First-principles data

An O atom (bonded to 2 In and 1 Ga; to 3 In without the defect; 3.26 Å from the defect) at interstitial H (charge +1; as a hydroxyl; nearest metals Ga at 2.7 Å, Ga at 2.7 Å, In at 2.8 Å, In at 2.8 Å and In at 3.0 Å) in amorphous In-Ga-Zn-O (In:Ga:Zn = 4:1:1) was studied in r²SCAN (remark: such values missed their lab check; a learned potential made the glass; the sign means little, as η is near 1), where its ¹⁷O C_Q equals 2.89 MHz and its ηQ equals 0.93.

The band of the Zr-O stretch of OH bonded to Zr (one mode per cell) at the reacting site after the step O-HfCl3* + H2O → O-HfCl2(OH)* + HCl (earlier: HfCl4 binds at O-H and loses Cl as HCl) on hydroxylated m-ZrO2(-111) with 4.5 bridging OH/nm² (lateral cell size 1.3 nm²) was studied in r²SCAN+rVV10 (remark: the product may have lower forms), where its mean bond distance of the stretching bonds equals 2.087 Å and its Cartesian force constant of the bonded pair projected onto the bond axis equals 9.3 eV/Å².

a shorted capacitor of wurtzite Al0.67Sc0.33N (0001) between Mo(110) electrodes (8 cation planes thick, ordered alloy with zigzag chains of the rarer cation, at -2% biaxial strain, bcc Mo strained to fit the film, abrupt single-domain model, at the interface that the polarization points away from) was studied in r²SCAN+rVV10 (remark: not checked against measurements; the electrode is strained by up to 6.3%), where its distance along the interface normal from the film's last cations to the 1st electrode layer equals 2.59 Å, its interface-plane rumpling on the electrode side equals 0.52 Å, its QTAIM charge per unit area on the closer half of the electrode equals 3.88 e/nm², its average net charge on the film's outermost nitrogen atoms from Bader analysis equals -2.01 e and its furthest extent of the film's nitrogen beyond its last cation layer towards the electrode equals 0.90 Å.

Within r²SCAN, an H atom (neighbours Zn at 1.63 Å (which has 3 O), Zn at 1.87 Å (3 O); nearest O at 2.49 and 2.70 Å) at an O vacancy holding one H (charge -1; as H on metal; the missing O was bonded to 1 Ga and 2 Zn; nearest metals Ga at 1.5 Å, Zn at 1.5 Å, Zn at 1.9 Å, Zn at 3.1 Å and Zn at 3.2 Å) in amorphous gallium-zinc oxide (1:5 Ga:Zn) (remark: such values missed their lab check, which had only other elements; a learned potential made the glass; it may ionize in a larger cell; metals trap two of the electrons, and in HSE06 such forms are almost never as stable as charge +1) is found to have a C_Q (e²qQ/h) of ²H of 0.046 MHz and a ηQ of 0.53.

gaseous n-C6H14 (name: hexane) was studied in binary-encounter-Bethe (BEB) theory on G0W0 levels//ωB97X-D3(BJ) (remark: not checked against measurements), where its total electron impact ionisation cross-section at 100 eV equals 17.3 Å², its total electron impact ionisation cross-section at 200 eV equals 13.6 Å², its total electron impact ionisation cross-section at 500 eV equals 7.88 Å² and its total electron impact ionisation cross-section at 1000 eV equals 4.75 Å².

a substrate-free Hf0.5Zr0.5O2 film 6 cation layers thick, cut parallel to the (001) plane of the monoclinic P21/c crystal (Hf and Zr in alternate planes, 2×1 cell, bare, doped with 1 Ta for Hf and 1 N for O per 53 Å² cell, dopants in the middle layers) was studied in one-shot HSE06 on r²SCAN+rVV10 orbitals and geometries (remark: not checked against measurements), where its E_sol (monoclinic TaON consumed, monoclinic HfO2 released) equals 0.526 eV per Ta.

fluorine substituting for oxygen in amorphous indium gallium oxide with In:Ga = 1:5 (site: O, original first shell: 3 Ga at 1.91/2.06/2.07 Å + 1 In at 2.33 Å) was studied in r²SCAN (remark: a learned potential made the glass; not checked against measurements; one site in one model), where its Fermi level, counted upwards from the conduction band minimum, at which the ion takes two electrons and parts into a neutral O vacancy and a distant ion (charge +1) equals 0.76 eV.

a single Br atom interacting with a perfect free-standing monolayer of 1H-WSe2 was studied in transition-state theory on HSE06-D3(BJ) on r²SCAN+rVV10 geometries (remark: not checked against measurements; bonds of the sheet break open; new bonds form within the sheet; the atom probably desorbs more easily than it passes; rough, by a factor of ten or more; no tunnelling), where its log_10[k(25 °C)/s⁻¹] for crossing the sheet-penetration barrier from the site where it lands equals -113.9 and its log_10[k(400 °C)/s⁻¹] for crossing the sheet-penetration barrier from the site where it lands equals -44.1.

An O atom (bonded to 3 Ga; 2.92 Å from the defect) at interstitial H (charge +1; as a hydroxyl; nearest metals Ga at 2.3 Å, Ga at 2.5 Å, Ga at 2.5 Å, Ga at 2.9 Å and Zn at 3.0 Å) in amorphous In-Ga-Zn-O (In:Ga:Zn = 2:3:1) was studied in LAK on r²SCAN geometries (remark: such values missed their lab check; a learned potential made the glass; includes a lasting rearrangement of the glass), where its ¹⁷O C_Q equals 5.61 MHz.

An O atom (bonded to 2 In and 2 Ga; to 1 In and 2 Ga without the defect; 3.93 Å from the defect) at an O vacancy (charge +2; the missing O was bonded to 3 In and 1 Ga; nearest metals In at 2.3 Å, In at 2.3 Å, Ga at 2.5 Å, In at 2.9 Å and Ga at 3.6 Å) in amorphous indium-gallium oxide (1:2 In:Ga) was studied in HSE06 on r²SCAN geometries (remark: such values missed their lab check; a learned potential made the glass; includes a lasting rearrangement of the glass), where its ¹⁷O C_Q equals 2.84 MHz.

An O atom (neighbours Ga at 1.95 Å (which has 5 O), Ga at 1.99 Å (5 O), Ga at 2.01 Å (5 O), Ga at 2.08 Å (6 O)) in amorphous In-Ga-Zn oxide (In:Ga:Zn = 1:4:1) (defect-free, quenched sample 2, 1 eV broadening, energy scale calibrated to ZnO's measured peak) was studied in r²SCAN with a full core hole (remark: not checked against measurements; a learned potential made the glass), where its O K-edge absorption cross section at the 1st of 2 peaks equals 1.70 Mb and its O K-edge XAS peak cross-section (peak 2 of 2) equals 0.85 Mb.

Within rev-vdW-DF2, the formation of N(CH3)2* and NH2* from (CH3)2NNH2* on rhodium (111) precovered with NH at an areal density of 7.9 × 10¹⁴ cm⁻² (simulation cell of 1.01 nm² in the surface plane) (remark: the layer rearranges into a higher form than its reference, and a lower one may exist) is found to have a N–N separation in the transition state of the bond undergoing scission of 1.93 Å, a ν‡ (magnitude of the imaginary frequency, fixed slab) of 291 cm-1, a net adsorbate charge at the transition state from Bader analysis of -0.10 e and a zero-point energy correction to the forward activation energy of -0.06 eV.

the gas-phase formation of BH3 and CH4 from BH2CH3 and H2 by protonolysis was studied in transition-state theory with Eckart tunneling on PW6B95-D3(BJ)//ωB97X-D3(BJ) (remark: the same calculation in ωB97M-V missed its lab check on rates), where its log₁₀ of the second-order rate constant (cm³ molecule⁻¹ s⁻¹) in the infinite-pressure limit at 100 °C equals -21.9, its log₁₀ of the second-order rate constant (cm³ molecule⁻¹ s⁻¹) in the infinite-pressure limit at 200 °C equals -20.0, its log₁₀ of the second-order rate constant (cm³ molecule⁻¹ s⁻¹) in the infinite-pressure limit at 300 °C equals -18.7 and its log₁₀ of the second-order rate constant (cm³ molecule⁻¹ s⁻¹) in the infinite-pressure limit at 400 °C equals -17.8.

Within rev-vdW-DF2, an ordered monolayer of the thiol C18H38S (R-SH → RS* + ½ H2, R = octadecyl) on uncoated θ-TaN(0001) whose outermost layer is Ta (Γ = 5.38 molecules nm⁻², 2/cell) (remark: this kind of calculation missed its lab check; such changes were mostly too negative) is found to have a coating-induced work function change of -2.57 eV.

H2O2/F⁻ oxidation of the Si-Si bond in the silicon cluster model SiH2F-SiH3, in water (3 additional explicit water molecules, 1 M preassociated etchant, stepwise oxidation) was studied in LC-ωPBE-D3(BJ)/SMD//B3LYP-D4 (remark: this method missed its lab check), where its Gibbs free energy barrier at 25 °C (largest rise from the reactants or any preceding minimum, including off-path minima) equals 75.2 kJ mol⁻¹ and its per-bond log10 TST rate (rate in s⁻¹) for 1 M preassociated etchant at T = 25 °C equals -0.4.

Within optB88-vdW//rev-vdW-DF2, Ni(EtCp) adsorbed on Al-terminated NiAl(100) (remark: the same calculation in rev-vdW-DF2 missed its lab check) is found to have an E_f [reference phases: Ni(s), CH4(g), H2(g)] of 4.47 eV.

One impact of a neutral 35 eV Ar atom on monolayer of WSe2 (incident along the normal, on a line that passes 0.51 Å from Se at the top and 1.48 Å from W 1.7 Å below the top, slab at 0 K, depths below the host's highest atom, negative above it) was studied in r²SCAN molecular dynamics (remark: one trajectory, not a mean), where its kinetic energy of the target slab 1 fs into the simulation equals 0.00 eV, its kinetic energy of the target slab 6 fs into the simulation equals 0.00 eV, its kinetic energy of the target slab 11 fs into the simulation equals 0.00 eV, its kinetic energy of the target slab 16.2 fs into the simulation equals 0.13 eV, its kinetic energy of the target slab 23.9 fs into the simulation equals 7.28 eV and its kinetic energy of the target slab 34.7 fs into the simulation equals 15.47 eV.

Within transition-state theory on RPBE with r²SCAN+rVV10's prefactor, a single Mg adatom at an A step (with a square microfacet) of Os(0001) (remark: the same calculation in r2SCAN+rVV10 missed its lab check on barriers) is found to have a Γ_edge per path for hops along the step foot at 25 °C of 3.1e+06 s⁻¹, a Γ_edge per path for hops along the step foot at 100 °C of 5.5e+07 s⁻¹, a Γ_edge per path for hops along the step foot at 250 °C of 1.5e+09 s⁻¹ and a Γ_edge per path for hops along the step foot at 400 °C of 9e+09 s⁻¹.

Within ωB97X-D3(BJ), the transition state of the gas-phase oxygen transfer NbHCp2 + N2O → NbH(O)Cp2 + N2 (on the S = 1 surface) is found to have a magnitude of ν_imag of 593 cm-1, a Hirshfeld fragment charge (first reactant) of 0.38 e and a spin density summed over the first reactant's atoms of 0.99.

Within rev-vdW-DF2//r²SCAN+rVV10, the etch step (*Si)2SiCl2 + Br(g) → (*Si)SiBrCl2 + *Si• (Br• breaking the Si-Si back bond; once the site has reacted with 1 Cl2) on mono-Cl-terminated Si(100)-(2×1) (one Cl bonded to each dimer atom) (lateral cell area of 1.18 nm²) (remark: not checked against measurements; includes the strain of a crowded layer; without the halogen atom's spin-orbit coupling) is found to have an adsorption energy of the unreacted molecule (negative = exothermic) of -0.36 eV.

Within r²SCAN+rVV10 with HSE06 band edges, C on Sb's site in BiSbTe3 in P2/m (an ordered alloy, with the pure elements as reservoirs) (remark: an unsure finite-size correction; not checked against measurements) is found to have an E_form (EF at midgap) of 4.41 eV and a lowest-formation-energy charge state at midgap of 0.00 e.

Within PBEsol, HfO2:Sc (6.25 cat%) in the monoclinic P21/c phase with compensating V_O on 1.56% of sites (in-plane lattice fixed to the polar phase's (111) plane at -1% biaxial strain, most stable orientation of this phase, one Hf30Sc2O63 special quasirandom structure) (remark: not checked against measurements; the monoclinic phase is strongly distorted) is found to have a ΔE relative to the polar Pca2_1 film of 17.1 meV per formula unit.

Within optB88-vdW//rev-vdW-DF2, the reaction Ru(CH3)Cp(CO)2* → Ru(CH3)(CO)2* + (Cp)* on Ru(0001) precovered with 1.9 (Cp) per nm² (simulation cell of 1.59 nm² in the surface plane) (remark: the same calculation in rev-vdW-DF2 missed its lab check on clean surfaces' barriers; only an estimate, as no saddle converged; the clean surface's value is doubtful; it binds differently on the clean surface) is found to have a transition-state energy relative to that on the clean surface, both referenced to the gas phase of -0.09 eV.

An O atom (bonded to 4 In; 4.00 Å from the defect) at interstitial H (charge -1; as H on metal; nearest metals In at 1.8 Å, In at 2.0 Å, In at 3.1 Å, In at 3.2 Å and In at 3.2 Å) in amorphous In2O3 was studied in LAK on r²SCAN geometries (remark: such values missed their lab check; a learned potential made the glass; usually not the lowest form at this charge), where its ¹⁷O C_Q equals 2.79 MHz.

Within HSE06 ΔSCF on r²SCAN geometries, a Ga atom (with a share of the trapped electrons; neighbours O at 1.88, 1.90 and 1.93 Å; nearest metal Zn at 2.41 Å; 2.97 Å from the defect) at interstitial H (charge -1; as a hydroxyl; nearest metals Ga at 2.3 Å, In at 2.6 Å, In at 2.8 Å, In at 2.8 Å and Ga at 3.0 Å) in amorphous In-Ga-Zn-O (In:Ga:Zn = 3:1:2) (remark: not checked against measurements; a learned potential made the glass; it may ionize in a larger cell; metals trap two of the electrons, and in HSE06 such forms are almost never as stable as charge +1; without the cell's charged background, about 0.2 eV higher per unit of positive charge) is found to have a core-electron binding energy shift ΔCEBE of Ga 2p from the Ga mean in the defect-free film of -0.88 eV.

Within r²SCAN, (Na, Y) co-doped layered hexagonal ZnO with 16.7% Na and 16.7% Y on the cation sites, layers held flat (cell and ions relaxed to zero stress, single Zn32Na8Y8O48 SQS cell) (remark: not checked against measurements) is found to have a relative energy (wurtzite phase = 0) of 41.8 meV per formula unit.

Magnesium incorporated on the titanium sublattice (MgTi) in tetragonal strontium titanate (overall spin moment 1 μB when the defect charge is -1, 0 μB when it is -2) was studied in HISS (remark: one charge is never the lowest (negative U); depends on the cell's size; the host itself traps this carrier about as well; may include a distortion of the host itself; this method missed its lab check), where its trap level Et − Ev (-/2-) equals 0.72 eV and its trap depth Ec − Et (-/2-) equals 3.34 eV.

An ordered monolayer of the thiol C4H10S (R-SH → RS* + ½ H2, R = butyl) on clean RuAl(110) surface (Γ = 3.19 molecules nm⁻², 2/cell) was studied in rev-vdW-DF2 (remark: this kind of calculation missed its lab check; r2SCAN+rVV10's magnetism here may be an artefact; such changes were mostly too negative), where its coating-induced work function change equals -1.16 eV.

An aluminum–fluorine defect pair (AlLa–FO) in hexagonal lanthanum oxide (charge 0, spin 1/2, on the O site with 6 La at a mean 2.73 Å, about C1 symmetry, nucleus: La with 7 O at 2.41 to 2.97 Å, 3.76 Å from the atom with the most spin) was studied in DD-PBE0 on HSE06 geometries (remark: the cell is far too small for this state; the isotropic part lacks core polarization), where its isotropic part of the ¹³⁹La hyperfine tensor equals 21.6 MHz and its anisotropic ¹³⁹La hyperfine coupling constant b (A∥ = a + 2b) equals 9.31 MHz.

Zr on W's site in amorphous W64B20N16 (mean over sites) was studied in RPBE on r²SCAN geometries (remark: not checked against measurements; a learned potential made the glass; other atoms move most in some hops; some hops end in hardly any well; sites were chosen for an easy hop of the host's atom), where its migration barrier into a neighboring W vacancy equals 0.47 eV.

HfO2:Y (6.25 cat%) in the monoclinic P21/c phase with compensating V_O on 1.56% of sites (in-plane lattice fixed to the polar phase's (001) plane at +2% biaxial strain, most stable orientation of this phase, one Hf30Y2O63 special quasirandom structure) was studied in LDA (remark: not checked against measurements), where its ΔE relative to the polar Pca2_1 film equals -69.6 meV per formula unit.

interstitial F at the coincidence interface of B20 CoSi(001) with two sheets of graphene (one solute atom per 0.77 nm², matched at 4:15 surface cells, rotated by 15°, graphene strained by 0.8% and -3%) was studied in rev-vdW-DF2 (remark: the same calculation in r2SCAN missed its lab check; an idealized interface, with no sites tried inside the graphene; the interface was relaxed in a higher electronic state), where its change in Griffith work of interfacial separation per solute atom (Rice-Wang, negative if embrittling), solute on the CoSi fracture surface equals -0.88 eV.